According to DFT (r2SCAN), GeIrMg (100) (P4/nmm) (d_slab = 12.2 Å) has a work function φ of 4.3 eV. According to DFT (LDA), Ca₂Ni₂Zn (100) (Immm) (d_slab = 6.1 Å) (remark: doubtful: it includes the strain energy of another functional's geometry) has a specific surface energy of 1.2 J/m^2.